- α-cristobalite SiO2(101) with 4.9 single silanols per nm², reaction O-W(NtBu)2(NMe2)* + H2 → O-WH(NtBu)2* + HNMe2 (co-reactant's ligand exchange; following O-H* + W(NtBu)2(NMe2)2 → O-W(NtBu)2(NMe2)* + HNMe2; the grafted W is bonded to one O of the surface), 1.63 nm² cell: r2SCAN+rVV10 (remark: this method missed its lab check on barriers) transition-state energy above the adsorbed reactants 1.34 eV, transition-state energy relative to the separated reactants 1.26 eV, ΔE‡_rev (adsorbed products → TS) 1.60 eV
- otherwise H-covered Ge(110), reaction Si2H5* + H* → SiH2* + SiH4(g) (elimination from an adsorbed fragment; the group's SiH3 leaves with the other site's H) at two bonded surface atoms (Ge-Si2H5 and Ge-H), 1.36 nm² cell: HSE06-D3(BJ)//r2SCAN+rVV10 (remark: not checked against measurements) barrier height 2.23 eV